Simulation summary

## surface-hydroxylated m-HfO2(-111) (2.3 OH_t and 2.3 OH_br per nm²), C atom (in C8H24N4Ta; bonded to 3 H and N; one of 8 alike) of the adsorbed product of the step O-H* + Ta(NMe2)5 → O-Ta(NMe2)4* + HNMe2, θ = 0.76 nm⁻²
PBEsol ΔSCF on r2SCAN+rVV10 geometries results
remark: not checked against measurements; the product may have lower forms
core-level C 1s binding-energy shift (relative to C bonded to 3 H and N in gaseous Ta(NMe2)5): 0.02 eV